ZrTiTe4 [P2/m, no. 10], +1.2% (100) biaxial strain | r2SCAN+rVV10 | average DOS within approximately ±0.2 eV of the Fermi level: 0.310 states/eV per atom